Calculated properties

Calculations on the (120) surface of InGa2S3 [Pnnm] with r2SCAN+rVV10 (remark: may be polar) yield a surface formation energy of 0.65 J/m².
With r²SCAN, we obtain for the HfSnGeO6 (110) surface [P42nm] a surface formation energy of 1.17 J/m².
With r²SCAN, we obtain for the ZnMoO4 (011) surface [P-1] a surface formation energy of 0.40 J/m².
Calculations on the (0001) surface of Re3H [R-3c] with r²SCAN yield a surface formation energy of 1.77 J/m².
With r²SCAN, we obtain for the K2LiAgTeSe (102) surface [P4/nmm] a surface formation energy of 0.33 J/m².
Calculations on the NF3 (20-25) surface [R3m] with r2SCAN+rVV10 yield a surface formation energy of 0.07 J/m².
Calculations on the (113) surface of MnCo5Ge2 [P4/mmm] with r²SCAN yield a surface formation energy of 2.04 J/m².
Calculations on the Nb9Ge2Sb (02-21) surface [P-3c1] with r²SCAN yield a surface formation energy of 2.06 J/m².